DFT results

Q: What does r2SCAN give for LaScIrO6 (space group P-31c)?
A: The in-plane electron effective mass m*ab is 6.4 m_e and the me* along c is 5.6 m_e.

Q: What does r2SCAN give for LaNiB4 (space group I4/mmm)?
A: The lanthanum 5d occupation number per atom is 2.0, the centroid of the occupied La 5d PDOS (EF = 0) is -3.90 eV, the lanthanum 4f occupation number per atom is 0.2, the centroid of the occupied La 4f PDOS (EF = 0) is -2.52 eV, the nickel 3d occupation number per atom is 8.6 and the centroid of the occupied Ni 3d PDOS (EF = 0) is -2.55 eV.

Task: estimate the r2SCAN result for BaPu(BO3)2 (space group R-3).
Answer: nearest-neighbour B–O distance 1.38 angstrom, nearest-neighbour Pu–O distance 2.23 angstrom and nearest-neighbour Ba–O distance 2.76 angstrom

Task: estimate the r2SCAN result for LiTlY2S4 (space group Cmcm).
Answer: nearest-neighbour Li–S distance 2.34 angstrom, nearest-neighbour Y–S distance 2.71 angstrom and nearest-neighbour Tl–S distance 3.12 angstrom

Q: What does r2SCAN give for Hf4Rh7Sn6 (space group Im-3m)?
A: The hafnium 5d occupation number per atom is 2.9, the centroid of the occupied Hf 5d PDOS (EF = 0) is -2.97 eV, the rhodium 4d occupation number per atom is 8.4, the centroid of the occupied Rh 4d PDOS (EF = 0) is -3.04 eV, the tin 5s occupation number per atom is 1.3 and the centroid of the occupied Sn 5s PDOS (EF = 0) is -8.67 eV.

Q: What does r2SCAN give for Y4RuGa (space group C2/c)?
A: The formation energy is -0.4 eV/atom.

Task: estimate the r2SCAN result for Pt4Si (space group I4/m).
Answer: CIE 1976 lightness 80, CIE a* 1, b* 9 and C*ab 9

Task: estimate the r2SCAN result for Sc7C2Sb3 (space group Cmmm).
Answer: unscreened plasma frequency 2.52 eV, √⟨v_F²⟩ 3.34 ×10⁵ m/s, bulk resistivity × electron mean free path 26.7 ×10⁻¹⁶ Ω m², minimum plasma frequency 1.42 eV, Drude plasma energy (maximum over directions) 2.99 eV and resistivity × MFP along the best axis 18.7 ×10⁻¹⁶ Ω m²

Task: estimate the HSE06 result for Rb2HoBiSe4 (space group P2/m) (remark: 4f levels left out).
Answer: calculated direct band gap 2.57 eV

Task: estimate the r2SCAN result for weberite-type cadmium pyroantimonate.
Answer: average volume of cadmium atoms by Bader partitioning 14.8 Å3, average volume of antimony atoms by Bader partitioning 8.8 Å3 and average volume of oxygen atoms by Bader partitioning 12.8 Å3

Task: estimate the r2SCAN result for ordered Sr1.5Ca1.5Pd2 (space group Amm2).
Answer: average volume of strontium atoms by Bader partitioning 25.5 Å3, average volume of calcium atoms by Bader partitioning 16.3 Å3 and average volume of palladium atoms by Bader partitioning 37.6 Å3

Task: estimate the r2SCAN+U result for strontium ferrate(IV) (space group P21/m).
Answer: effective mass of electrons along the crystallographic b axis 0.41 m_e, CB effective mass me* at 10° from the a* direction 4.3 m_e and effective mass of electrons at an angle of 10° to the crystallographic c axis 13 m_e

Task: estimate the r2SCAN+rVV10 result for Cs2AgCaBr6 (space group P4/mmm).
Answer: mean atomic volume 34 A^3/atom

Q: What does r2SCAN give for Mg2Al (space group C2/m)?
A: The worst-axis resistivity scaling figure of merit ρ0 × λ is 10.5 ×10⁻¹⁶ Ω m².

Task: estimate the r2SCAN result for HfRuPtAl (space group I-4m2).
Answer: compression modulus 212 GPa

Task: estimate the r2SCAN result for Pm3Os2O10 (space group C2/m) (remark: 4f levels left out).
Answer: N(EF) including spin-orbit coupling 0.21 per eV per atom